DFT results

Compound, Symmetry, Theory, dNN(Cu–N) [Å], dNN(Ba–N) [Å], dNN(Ba–Au) [Å]
tetragonal barium copper gold nitride (Ba2CuAuN), "P4/mmm, No. 123", r²SCAN+rVV10, 1.85, 2.84, 3.39